Computed values

Q: What does r2SCAN meta-GGA give for Ru on Si's site in 4H-SiC (P63mc) (4H polytype, charge 0, on the Si site with 4 C at 1.89 to 1.90 Å)?
A: The mean Bader charge on the 2 C atoms in the lower-valued of 2 groups at 2.0 Å from the defect centre is -2.25 e, the mean Bader charge on the 2 C atoms in the higher-valued of 2 groups at 2.0 Å from the defect centre is -2.21 e and the mean QTAIM charge q(Si) of 11 atoms 3.1 Å from the centre of the defect is 2.73 e.

Q: What does r²SCAN on r²SCAN+rVV10 geometries give for a C atom (bonded to 3 H and C) of intact adsorbed EtSH on bare α-Al2O3(0001) (coverage 0.73 per nm²)?
A: The ground-state Bader charge of C is 0.00 e, the QTAIM charge of C in the presence of the core hole, including the hole's charge is -1.11 e and the increase in the adsorbate's Bader electron population with the core hole (an overestimate of the charge transfer) is 0.08.

Q: What does r²SCAN on r²SCAN+rVV10 geometries give for a C atom (in C6H5S; bonded to 2 C and S, and to Mo of the surface) of reacted PhSH (split into C6H5S (on Mo) and H (on Mo)) on pristine molybdenum (110) substrate (adsorption density 0.89 nm⁻²) (remark: other products may be lower)?
A: The ground-state Bader charge of C is -0.34 e, the QTAIM charge of C in the presence of the core hole, including the hole's charge is -1.23 e and the increase in the adsorbate's Bader electron population with the core hole (an overestimate of the charge transfer) is 0.97.

Q: What does r²SCAN on r²SCAN+rVV10 geometries give for a C atom (in C3H9Si; bonded to 3 H and Si; one of 3 alike) of the adsorbed product of the step SiMe3Cl → SiMe3* + Cl* on bare monoclinic HfO2(-111) (coverage 0.76 per nm²) (remark: the product may have lower forms)?
A: The ground-state Bader charge of C is -0.78 e, the QTAIM charge of C in the presence of the core hole, including the hole's charge is -1.44 e, the increase in the adsorbate's Bader electron population with the core hole (an overestimate of the charge transfer) is 0.12 and the CLS_max − CLS_min for C 1s over like atoms (initial state) is 0.35 eV.

Q: What does r²SCAN on r²SCAN+rVV10 geometries give for a C atom (in C2H6In; bonded to 3 H and In; one of 2 alike) of reacted InMe3 (split into C2H6In (on Ge) and CH3 (on Ge)) on bare Ge(100) slab with p(2×2) dimer buckling (adsorption density 0.78 nm⁻²) (remark: other products may be lower)?
A: The ground-state Bader charge of C is -0.41 e, the QTAIM charge of C in the presence of the core hole, including the hole's charge is -1.23 e, the increase in the adsorbate's Bader electron population with the core hole (an overestimate of the charge transfer) is 0.35 and the CLS_max − CLS_min for C 1s over like atoms (initial state) is 0.09 eV.

Q: What does r²SCAN on r²SCAN+rVV10 geometries give for a C atom (in C2H9N2Si; bonded to 3 H and Si; one of 2 alike) of the adsorbed product of the step O-SiMe2(NMe2)* + N2H4 → O-SiMe2(NHNH2)* + HNMe2 (earlier: SiMe2(NMe2)2 binds at O-H and loses NMe2 as HNMe2) on α-cristobalite SiO2(101) with 4.9 Q³ silanols/nm² (adsorption density 0.61 nm⁻²) (remark: the product may have lower forms)?
A: The ground-state Bader charge of C is -0.80 e, the QTAIM charge of C in the presence of the core hole, including the hole's charge is -1.39 e, the increase in the adsorbate's Bader electron population with the core hole (an overestimate of the charge transfer) is 0.07 and the CLS_max − CLS_min for C 1s over like atoms (initial state) is 0.07 eV.

Task: estimate the r²SCAN on r²SCAN+rVV10 geometries result for a C atom (in C2H5; bonded to 2 H and C, and to 3 Ru of the surface) of reacted GaEt3 (split into C2H5Ga (on Ru) and 2 × C2H5 (on Ru)) on pristine ruthenium (0001) substrate (adsorption density 0.99 nm⁻²) (remark: other products may be lower).
Answer: ground-state Bader charge of C -0.31 e, QTAIM charge of C in the presence of the core hole, including the hole's charge -1.06 e and increase in the adsorbate's Bader electron population with the core hole (an overestimate of the charge transfer) 0.77

Task: estimate the r²SCAN on r²SCAN+rVV10 geometries result for a C atom (bonded to 2 H, C and Si) of gaseous trichloro(propyl)silane (Si(nPr)Cl3) (one molecule in free space).
Answer: ground-state Bader charge of C -0.69 e and QTAIM charge of C in the presence of the core hole, including the hole's charge -1.41 e

Q: What does r2SCAN meta-GGA give for C trapped at a vacancy of Au in AuAl2 (purple plague) (No. 225) (C in 6-fold Al coordination)?
A: The net Bader charge of carbon is -2.72 e and the C Bader volume is 23.1 Å³.

Q: What does r²SCAN on r²SCAN+rVV10 geometries give for a C atom (bonded to H, 2 C and Pt) of intact adsorbed Pt(MeCp)Me3 on pristine TiN (100) facet (adsorption density 0.86 nm⁻²) (remark: partly dissociated, with a bond stretched by over 18%)?
A: The ground-state Bader charge of C is -0.12 e, the QTAIM charge of C in the presence of the core hole, including the hole's charge is -1.09 e and the increase in the adsorbate's Bader electron population with the core hole (an overestimate of the charge transfer) is 0.54.

Q: What does r²SCAN on r²SCAN+rVV10 geometries give for a C atom (in C7H6O; bonded to 3 C) of reacted benzaldehyde (inserted into a surface Si-Si bond) on Si(100)-(2×1), with one OH and one H on each dimer, and every OH on the same side of the row (coverage 0.85 per nm²) (remark: other products may be lower)?
A: The ground-state Bader charge of C is -0.09 e, the QTAIM charge of C in the presence of the core hole, including the hole's charge is -1.22 e and the increase in the adsorbate's Bader electron population with the core hole (an overestimate of the charge transfer) is 0.19.

Task: estimate the r²SCAN on r²SCAN+rVV10 geometries result for a C atom (in C4F5; bonded to 2 C and F; C-C 1.33 to 1.43 Å, C-F 1.37 Å) of reacted hexafluorobutadiene (split into C4F5 (on N) and F (on Si)) on amorphous Si3N4 with NH2 and NH surface densities of 4.3 and 4.3 nm⁻², respectively (adsorption density 0.86 nm⁻²) (remark: one small patch, and a learned potential made the glass; the surface is metastable, as it has a lower form; other products may be lower).
Answer: ground-state Bader charge of C 0.76 e

Q: What does r²SCAN on r²SCAN+rVV10 geometries give for a C atom (in C2H6N; bonded to 3 H and N; one of 2 alike) of reacted Sn(NMe2)4 (split into C6H18N3Sn (on Ir) and C2H6N (on Ir)) on pristine iridium (111) substrate (adsorption density 0.98 nm⁻²) (remark: other products may be lower)?
A: The ground-state Bader charge of C is 0.34 e, the QTAIM charge of C in the presence of the core hole, including the hole's charge is -0.74 e and the increase in the adsorbate's Bader electron population with the core hole (an overestimate of the charge transfer) is 0.69.

Q: What does r²SCAN on r²SCAN+rVV10 geometries give for a C atom (bonded to H and 2 C, and to Ru of the surface) of intact adsorbed Ru(EtCp)2 on pristine RuAl (110) facet (adsorption density 1.00 nm⁻²) (remark: partly dissociated, with a bond stretched by over 18%; at best metastable, as a reacted form is lower)?
A: The ground-state Bader charge of C is -0.31 e, the QTAIM charge of C in the presence of the core hole, including the hole's charge is -1.28 e and the increase in the adsorbate's Bader electron population with the core hole (an overestimate of the charge transfer) is 0.84.

Q: What does r²SCAN on r²SCAN+rVV10 geometries give for a C atom (bonded to 2 H, O and C; one of 3 alike) of gaseous triethoxyarsine (As(OEt)3) (one molecule in free space)?
A: The ground-state Bader charge of C is 0.51 e, the QTAIM charge of C in the presence of the core hole, including the hole's charge is -0.57 e and the CLS_max − CLS_min for C 1s over like atoms (initial state) is 0.27 eV.

Task: estimate the r²SCAN on r²SCAN+rVV10 geometries result for a C atom (bonded to 3 H and Cd; one of 2 alike) of gaseous dimethylcadmium (CdMe2) (one molecule in free space).
Answer: ground-state Bader charge of C -0.35 e and QTAIM charge of C in the presence of the core hole, including the hole's charge -1.16 e

Task: estimate the r²SCAN on r²SCAN+rVV10 geometries result for a C atom (in CH3; bonded to 3 H, and to In of the surface) of reacted AlMe3 (split into C2H6Al (on O and Zn) and CH3 (on In)) on clean surface of InGaZnO4 in the amorphous phase (adsorption density 0.86 nm⁻²) (remark: one small patch, and a learned potential made the glass; other products may be lower).
Answer: ground-state Bader charge of C -0.39 e, QTAIM charge of C in the presence of the core hole, including the hole's charge -1.21 e and increase in the adsorbate's Bader electron population with the core hole (an overestimate of the charge transfer) 0.44

Q: What does r²SCAN on r²SCAN+rVV10 geometries give for a C atom (bonded to O and 2 C; one of 4 alike) of gaseous bis(hexafluoroacetylacetonato)palladium (Pd(hfac)2) (isolated molecule)?
A: The ground-state Bader charge of C is 0.75 e and the QTAIM charge of C in the presence of the core hole, including the hole's charge is -0.29 e.

Q: What does r²SCAN on r²SCAN+rVV10 geometries give for a C atom (in CO; bonded to O, and to Al of the surface) of the adsorbed product of the step Ru(dmbd)(CO)3 → Ru(dmbd)(CO)2* + CO* (dmbd = 2,3-dimethylbutadiene) on pristine aluminum (111) substrate (adsorption density 0.91 nm⁻²) (remark: the product may have lower forms)?
A: The ground-state Bader charge of C is 0.61 e, the QTAIM charge of C in the presence of the core hole, including the hole's charge is -0.08 e and the increase in the adsorbate's Bader electron population with the core hole (an overestimate of the charge transfer) is 1.12.

Q: What does r²SCAN on r²SCAN+rVV10 geometries give for a C atom (in C5MoO5; bonded to O and Mo; one of 2 alike) of reacted Mo(CO)6 (split into C5MoO5 (on Co) and CO (on Co)) on pristine cobalt (0001) substrate (adsorption density 1.19 nm⁻²) (remark: other products may be lower)?
A: The ground-state Bader charge of C is 0.94 e, the QTAIM charge of C in the presence of the core hole, including the hole's charge is 0.30 e, the local spin moment ms(C) in the ground state is 0.00 μ_B, the local spin magnetic moment on C in the core-hole state is -0.15 μ_B and the increase in the adsorbate's Bader electron population with the core hole (an overestimate of the charge transfer) is 0.92.

Task: estimate the r²SCAN on r²SCAN+rVV10 geometries result for a C atom (in C2H6GaO; bonded to 3 H and C) of the adsorbed product of the step O-GaEt2* + H2O → O-GaEt(OH)* + C2H6 (earlier: GaEt3 binds at O-H and loses Et as C2H6) on hydroxylated wurtzite ZnO(0001), with 5.6 bridging OH per nm² (coverage 0.92 per nm²) (remark: the slab has an unscreened polarization field; the product may have lower forms).
Answer: ground-state Bader charge of C 0.03 e, QTAIM charge of C in the presence of the core hole, including the hole's charge -1.10 e and increase in the adsorbate's Bader electron population with the core hole (an overestimate of the charge transfer) 0.15

Q: What does r²SCAN on r²SCAN+rVV10 geometries give for a C atom (bonded to 2 F and C; one of 2 alike) of gaseous hexafluorobutadiene (C4F6) (isolated molecule)?
A: The ground-state Bader charge of C is 1.19 e and the QTAIM charge of C in the presence of the core hole, including the hole's charge is 0.27 e.

Q: What does r²SCAN on r²SCAN+rVV10 geometries give for a C atom (bonded to 3 H and C) of intact adsorbed EtOH on bare NiAl(110) (coverage 1.08 per nm²) (remark: the hole is probably overscreened in this small cell)?
A: The QTAIM charge of C in the presence of the core hole, including the hole's charge is -1.14 e and the increase in the adsorbate's Bader electron population with the core hole (an overestimate of the charge transfer) is 0.35.

Task: estimate the r²SCAN on r²SCAN+rVV10 geometries result for a C atom (bonded to 3 H and C, and to W of the surface; one of 2 alike) of intact adsorbed acetylacetone (enol) on bare W(110) (coverage 0.88 per nm²).
Answer: ground-state Bader charge of C -0.03 e, QTAIM charge of C in the presence of the core hole, including the hole's charge -1.11 e, increase in the adsorbate's Bader electron population with the core hole (an overestimate of the charge transfer) 0.62 and CLS_max − CLS_min for C 1s over like atoms (initial state) 0.24 eV

Task: estimate the r2SCAN meta-GGA result for a C atom (bonded to 6 Ti at 2.02 to 2.16 Å; 4.0 Å from the defect's centre; 2.0 Å into the electrode from the electrode's outer plane) at O on C's site (2.1 Å into the electrode from the electrode's outer plane) in a stack of Ti3AlC(001)/monoclinic HfO2(001)/Ti3AlC(001) (remark: one small model of the interface; the stack's own moments are left out).
Answer: ground-state Bader charge of C -2.31 e

Task: estimate the r²SCAN on r²SCAN+rVV10 geometries result for a C atom (bonded to 3 H and C; 3.4 Å above the adsorbate-free surface's top heavy atom; one of 3 alike) of intact adsorbed Si(OEt)4 on pristine rhodium (111) substrate (adsorption density 1.01 nm⁻²).
Answer: ground-state Bader charge of C 0.01 e and CLS_max − CLS_min for C 1s over like atoms (initial state) 0.13 eV

Q: What does r²SCAN on r²SCAN+rVV10 geometries give for a C atom (bonded to 3 H and C; one of 2 alike) of intact adsorbed iPrOH on bare AlN(10-10) (coverage 1.08 per nm²) (remark: at best metastable, as a reacted form is lower)?
A: The ground-state Bader charge of C is 0.04 e, the QTAIM charge of C in the presence of the core hole, including the hole's charge is -1.13 e, the increase in the adsorbate's Bader electron population with the core hole (an overestimate of the charge transfer) is 0.12 and the CLS_max − CLS_min for C 1s over like atoms (initial state) is 0.22 eV.

Q: What does r²SCAN on r²SCAN+rVV10 geometries give for a C atom (bonded to H and 2 C, and to Si of the surface) of intact adsorbed pyridine on clean NiSi(010) (Pnma setting, b the shortest axis) (adsorption density 0.89 nm⁻²) (remark: the thin slab distorts; the surface is metastable, as it has a lower form)?
A: The ground-state Bader charge of C is -0.21 e, the QTAIM charge of C in the presence of the core hole, including the hole's charge is -1.37 e and the increase in the adsorbate's Bader electron population with the core hole (an overestimate of the charge transfer) is 0.67.

Q: What does r²SCAN on r²SCAN+rVV10 geometries give for a C atom (bonded to 3 H and N; one of 6 alike) of intact adsorbed ZrCp(NMe2)3 on pristine MgO (100) facet (adsorption density 0.71 nm⁻²) (remark: a bond of the surface opens)?
A: The ground-state Bader charge of C is 0.31 e, the QTAIM charge of C in the presence of the core hole, including the hole's charge is -0.78 e, the increase in the adsorbate's Bader electron population with the core hole (an overestimate of the charge transfer) is 0.14 and the CLS_max − CLS_min for C 1s over like atoms (initial state) is 0.21 eV.

Q: What does r2SCAN meta-GGA give for the (C_S–C_S) defect complex in 2H-tungsten disulfide (2H polytype, at the measured lattice, charge -2, atom: C with 1 C at 1.74 Å and 3 W at 2.03 Å, part of the defect)?
A: The ground-state Bader charge of C is -0.94 e.

Q: What does r²SCAN on r²SCAN+rVV10 geometries give for a C atom (bonded to H and 2 C; one of 3 alike) of gaseous tris(acetylacetonato)indium (In(acac)3) (one molecule in free space)?
A: The ground-state Bader charge of C is 0.00 e and the QTAIM charge of C in the presence of the core hole, including the hole's charge is -1.26 e.

Q: What does r²SCAN on r²SCAN+rVV10 geometries give for a C atom (in C2H3O2; bonded to 2 O and C) of reacted acetic acid (split into C2H3O2 (on Y) and H (on O)) on adsorbate-free Y2O3(111) in the bixbyite structure (adsorption density 0.52 nm⁻²) (remark: other products may be lower)?
A: The ground-state Bader charge of C is 1.64 e.